{"formula": "Ru2NbTa", "sg": "P4/mmm, #123", "xc": "PBEsol", "E_f [eV atom⁻¹]": -0.26}